{"compound": "monoclinic Lu2ScAlO6", "space_group": "C2/m", "system": "neutral lutetium vacancy defect, calculated in a cell of 40 atoms", "method": "HSE06 hybrid DFT", "computed widest gap near the Fermi level [eV]": 4.096, "computed gap between filled and empty levels [eV]": 0.246, "net spin moment of the cell [μB]": 3, "largest spin moment on one atom [μB]": 0.796}
{"compound": "orthorhombic In4Ga3AlN8", "space_group": "Cmm2", "method": "DFT-LDA", "computed widest gap near the Fermi level [eV]": 0.689, "computed gap between filled and empty levels [eV]": 0.689}
{"compound": "(100) tetragonal Mg3MnO4 surface", "space_group": "I4/mmm", "system": "film thickness 8.5 Å", "method": "DFT (PBEsol)", "remark": "not the ground state", "net moment [μB per atom]": 0.6}
{"compound": "TaNi2Al3", "space_group": "P4/mmm", "method": "r2SCAN meta-GGA", "density of states within about 0.4 eV of the Fermi level [states/eV per atom]": 0.394}
{"compound": "(11-20) rhombohedral Hf2GaN surface", "space_group": "R3m", "system": "film thickness 4.8 Å", "method": "r2SCAN meta-GGA", "work function [eV]": 3.6}
{"compound": "(001) orthorhombic BaIrIn2 surface", "space_group": "Cmcm", "system": "film thickness 16.1 Å", "method": "r²SCAN+SOC", "work function [eV]": 3.6}
{"compound": "rhombohedral CoNi", "space_group": "R-3m", "method": "HSE06 hybrid DFT", "computed band gap [eV]": 0.0}
{"compound": "rhombohedral YZrTiNi9", "space_group": "R3m", "method": "r2SCAN meta-GGA", "density of states within about 0.4 eV of the Fermi level [states/eV per atom]": 1.026, "shear modulus (Hill average) [GPa]": 74.13, "Young's modulus (Hill average) [GPa]": 195.7, "energy of mixing from YZr2Ni9 and YTi2Ni9 in the R-3m structure [meV/atom]": -1.012, "Poisson's ratio (Hill average)": 0.320, "longitudinal speed of sound in a polycrystal [km/s]": 5.902}
{"compound": "Ga2Al3As5", "space_group": "C2", "method": "r²SCAN+D3(BJ)-ATM", "computed widest gap near the Fermi level [eV]": 1.797, "computed gap between filled and empty levels [eV]": 1.797}
{"compound": "(110) orthorhombic Sc3ZnN surface", "space_group": "Cmcm", "system": "film thickness 6.3 Å", "method": "DFT (PBEsol)", "surface energy [J/m²]": 1.5}
{"compound": "(100) tetragonal Cs2CuAuBr6 surface", "space_group": "I4/mmm", "system": "film thickness 3.8 Å", "method": "HSE06 hybrid DFT", "surface energy [J/m²]": 0.1}
{"compound": "tetragonal Cs2GeF2Cl4", "space_group": "I4/mmm", "system": "substitutional aluminum on the germanium site, substitution level 1/4", "method": "WC", "computed widest gap near the Fermi level [eV]": 2.975, "computed gap between filled and empty levels [eV]": 0.000}
{"compound": "(0001) hexagonal Pt2Te surface", "space_group": "P63/mmc", "system": "film thickness 13.0 Å", "method": "HSE06 hybrid DFT", "remark": "doubtful: it includes the strain energy of another functional's geometry", "surface energy [J/m²]": 1.8}
{"compound": "(10-10) hexagonal SrPt2Ge surface", "space_group": "P63/mmc", "system": "film thickness 7.5 Å", "method": "r2SCAN meta-GGA", "remark": "doubtful", "density of states within about 0.2 eV of the Fermi level [states/eV per atom]": 0.511}
{"compound": "Hf5FeSb2", "space_group": "C2/c", "method": "N12-SX", "density of states within about 0.4 eV of the Fermi level [states/eV per atom]": 0.616}
{"compound": "tetragonal SrZn2InGa", "space_group": "I4mm", "method": "DFT (PBEsol)", "density of states within about 0.4 eV of the Fermi level [states/eV per atom]": 0.361}